rhombohedral TaWTi3C5 [R3m, No. 160] by PBEsol => density of states within about 0.2 eV of the Fermi energy 0.309 states/eV per atom